NaIr2As2 (space group I4/mmm, no. 139)
functional: r2SCAN
atomic volume: 20 Å³ per atom

TlInSe2 (space group Cmc2_1, no. 36)
functional: rev-vdW-DF2
theoretical density: 6.27 g/cc
expt.: TlInSe2 (tetragonal, I4/mcm): density 7.18 g/cm³ (single crystal, 293 K)

SrLaTi2O6 (space group I-42m, no. 121)
functional: r2SCAN
remark: the magnetic order is undecided
total magnetic moment per atom: 0.0 μB per atom

BaGeO2Te (space group Pma2)
functional: r2SCAN+rVV10
theoretical density: 5.08 g/cc
atomization energy per atom: 4.83 eV per atom